{"formula": "CuCo2Hf4", "sg": "R-3m", "xc": "GAM", "formation enthalpy [eV per atom]": 0.11}
{"formula": "SnZrSr2O6", "sg": "Fm-3m", "xc": "DFT-HSE06", "remark": "doubtful: it includes the strain energy of another functional's geometry", "formation enthalpy [eV per atom]": -2.83}